crystal & symmetry & case & theory & remark & result \\
\hline
dissociation of adsorbed AlFI2 into AlFI* and I* on Al-terminated Ni2Al3(10-11) & - & - & r2SCAN+rVV10//rev-vdW-DF2 & this method puts whole depositions too far uphill & reaction energy (each species adsorbed separately) 0.01 eV \\
loss of one H atom from adsorbed CH3CH2OH to the Mo(110) surface, leaving CH3CHOH* and H*, at a N(CH3)2 precoverage of 4.5 per nm² & - & surface cell area 1.12 nm² & r2SCAN+rVV10//rev-vdW-DF2 & the same calculation in rev-vdW-DF2 missed its lab check on clean surfaces' barriers; the layer rearranges into a higher form than its reference, and a lower one may exist & activation barrier from the adsorbed reactant 0.76 eV; reverse activation barrier from the separately adsorbed products 1.19 eV; energy of the transition state relative to the gas-phase reactant 0.39 eV \\
amorphous multicomponent oxide with In, Ga and Zn cations in a mole ratio of 4:1:1 & - & O atom (neighbours Zn at 1.93 Å (which has 4 O), In at 2.11 Å (6 O), In at 2.15 Å (5 O), In at 2.53 Å (4 O); 3.1 Å from the defect) at an O vacancy (charge 0; the missing O was bonded to 4 In; nearest metals In at 1.8 Å, In at 2.1 Å, In at 2.2 Å, In at 2.8 Å and In at 3.5 Å) & LAK on r2SCAN geometries & such values missed their lab check; a learned potential made the glass; includes a lasting rearrangement of the glass & quadrupole coupling C_Q of ¹⁷O 2.88 MHz; field-gradient asymmetry η 0.68 \\
clean iridium (111) surface & - & ordered monolayer of the thiol C11H24OS (R-SH → RS* + ½ H2, R = 11-hydroxyundecyl), molecules packed at 4.49 per nm², 2 to a cell & rev-vdW-DF2 & - & number of gauche bonds in the tails 0 per cell; mean number of bonds to the surface 2.5 per molecule; mean bond length from the molecule's S to the surface's Ir 2.47 Å \\
hydroxylated α-Al2O3(0001) surface with 15.3 bridging OH groups per nm² & - & band of the O-H stretch of hydrogen-bonded OH bonded to two Al (the lower in wavenumber of 2 such; one mode per cell) at the reacting site after the step O-H* + SiPh(OMe)3 → O-SiPh(OMe)2* + MeOH, cell area 1.4 nm² & r2SCAN+rVV10 & the product may have lower forms & mean length of the stretching bonds 0.968 Å; Cartesian force constant between the bond's two atoms (along the bond) 44.6 eV/Å²; hydrogen-bond length from H to O 1.77 Å \\
one O atom on free-standing graphene with a six-atom hole (one ring) whose 6 rim atoms are replaced by O & - & in the landing configuration & r2SCAN+rVV10 & - & distance from the sheet's mid-plane 1.40 Å; Bader charge of O -0.89 e; magnetic moment in the PAW sphere of O 0.00 μB; shortest distance from the guest O to the sheet's C 1.45 Å; largest displacement of an atom of the sheet 0.26 Å; net spin moment 0.00 μB \\
galena (PbS) & Fm-3m & Co on Pb's site & r2SCAN+rVV10 with HSE06 band edges & spin-orbit coupling matters here, and is left out; less sure for a partly filled d or f shell; a charge may not be stable; this method missed its lab check & transition level above valence band (0/-1) 0.74 eV; transition level below conduction band (0/-1) 0.06 eV \\
amorphous multicomponent oxide with In, Ga and Zn cations in a mole ratio of 2:1:3 & - & O atom (bonded to 2 In and 2 Zn; 2.83 Å from the defect) at interstitial H (charge -1; as H on metal; nearest metals Zn at 1.7 Å, Zn at 1.7 Å, Zn at 2.5 Å, Zn at 2.7 Å and In at 3.0 Å) & r²SCAN & not checked against measurements; a learned potential made the glass; usually not the lowest form at this charge; includes a lasting rearrangement of the glass; without the cell's charged background, about 0.2 eV higher per unit of positive charge; with the core hole its sign may differ & initial-state O 1s binding-energy shift (relative to its element's mean in the defect-free film) 0.61 eV; initial-state O 1s binding-energy shift (relative to the same atom without the defect) 0.04 eV \\
the gas-phase reaction Mo(MeCp)(CO)(NO) + Si(OH)3(Si(OH)3) → Mo(Si(OH)3)2(MeCp)(CO)(NO) & - & second reactant: a molecular model of an oxygen vacancy, which is an Si-Si bond; surface modeled: silica & PBE0-D3(BJ)//ωB97X-D3(BJ) & not checked against measurements & reaction enthalpy at 298 K -206.6 kJ/mol \\
amorphous multicomponent oxide with In, Ga and Zn cations in a mole ratio of 2:1:2 & - & O atom (bonded to 1 Ga and 3 Zn at 1.89 to 2.22 Å), quenched sample no. 6, free of defects & LAK on r2SCAN geometries & such values missed their lab check; a learned potential made the glass & quadrupole coupling C_Q of ¹⁷O -1.95 MHz \\
gallium nitride (GaN) & - & rhodium interstitial, charge +1, spin 1, about C3v symmetry, nucleus: Ga with 4 N at 1.84 to 2.13 Å and 1 Rh at 2.30 Å, 2.3 Å from the atom with the most spin, mean of 3 alike & PBEsol on HSE06 geometries & - & quadrupole coupling eQVzz/h of ⁶⁹Ga -60.3 MHz; net spin on the atom (in its Voronoi cell) -0.003 electrons \\
adsorbate-free rutile-type GeO2(110) & - & ordered monolayer of the sulfonic acid C8H18O3S (R-SO3H → RSO3* + H*, R = octyl, H* on a surface anion) & optB88-vdW on rev-vdW-DF2 geometries & not checked against measurements; sensitive to the slab's thickness; a small difference, which magnifies errors & reaction energy per added molecule (on going from 2.80 to 3.74 per nm², negative if favourable) -1.9 eV \\